Calculated properties

crystal  functional  remark  result
S₅₄Ge₃₁Se₁₅ glass  r2SCAN with HSE06's shift  a learned potential made the glass  index of refraction (n) for 1550 nm light 2.157
amorphous As24Ge10Se66  r2SCAN+rVV10  a learned potential made the glass  ρ 4.263 g cm⁻³; elastic modulus 13.9 GPa; mean coordination number (MCN) 2.45; bond length averaged over all bonds 2.405 Å; formation energy relative to the pure elements -0.0830 eV/atom